DFT results

According to r2SCAN+rVV10, one O2 molecule on free-standing graphene containing a divacancy with 4 N atoms substituted at its rim (at the penetration transition state) (remark: the gas bonds to the opening on its way, and may stay there; the molecule splits and forms again on the way; the molecule can also react with the sheet) has a guest harmonic frequency ω (highest mode, sheet held rigid) of 753 cm-1, a 2nd highest harmonic vibrational frequency of the guest (sheet fixed) of 408 cm-1, a 3rd highest harmonic vibrational frequency of the guest (sheet fixed) of 348 cm-1, a 4th highest harmonic wavenumber of the guest species (membrane atoms fixed) of 311 cm-1 and a real wavenumber along the path with the sheet held still of 597 cm-1. At the r2SCAN+rVV10 level, one O atom on free-standing monolayer h-BN with a single B vacancy whose 3 rim atoms are replaced by O (at the penetration transition state) (remark: bonds of the sheet break open; changing places with one of the sheet's atoms may be far easier) shows a guest harmonic frequency ω (highest mode, sheet held rigid) of 1116 cm-1, a 2nd highest harmonic vibrational frequency of the guest (sheet fixed) of 592 cm-1 and a 3rd highest harmonic vibrational frequency of the guest (sheet fixed) of 109 cm-1.